crystal; space group; theory; remark; total magnetic moment per atom [μB/atom]
Y9Sb7O24; R3; DFT (r2SCAN); -; 0.00
orthorhombic S₄Sc₂Yb; Pnma; hybrid DFT (HSE06); -; 0.00
MgScCl4; P-3m1; r²SCAN+rVV10; the magnetic order is undecided; 0.00
monoclinic Ir₂O₇Ti; P2; r²SCAN+rVV10; -; 0.00
monoclinic Ga₃O₆Sc; C2/m; DFT (r2SCAN); -; 0.00
Mg2ZnP2; P3m1; DFT (r2SCAN); -; 0.00
Ag2Ge2RuS5; Cc; r²SCAN+rVV10; -; 0.00
Mo10O27; P2/m; r²SCAN+U; -; 0.01
hexagonal Ag₂Ti; P6/mmm; r²SCAN+D4; -; 0.00
CrTa2O6; P21/c; r²SCAN+U; -; 0.00
monoclinic O₅TiV₂; Cc; r²SCAN+U; -; 0.00
orthorhombic Mo₂O₆Zr; Pnnm; DFT (r2SCAN); -; 0.00
monoclinic In₂MoO₅; P2₁/c; hybrid DFT (HSE06); -; 0.00
orthorhombic CdGa₂O₂; Cmc2₁; DFT (r2SCAN); -; 0.00
trigonal ordered ZnZr₀.₅Ti₀.₅Te₃; P-3m1; r²SCAN+rVV10; -; 0.00
rhombohedral Co₆Cu₃Se₈; R-3m; DFT (r2SCAN); -; 0.00